When the (1 2 $\bar{2}$) facet of NbW$_9$ (P$\bar{1}$, No. 2) is calculated with DFT-r2SCAN, the workfunction is 4.77 eV.
We ran DFT-r2SCAN on the (041) surface of HoCoNi2Be2 (Cmmm) and found that its workfunction is 3.99 eV.